At the HSE12 level, the (010) surface of Fe2Pt2PdNi [Cm] (7.6 Å film) shows a work function of 4.61 eV.
At the PET-OMat-S (machine-learned potential) level, tetragonal CaCo2N2 [I4/mcm, no. 140] shows a volume of 14.3 Å³ per atom.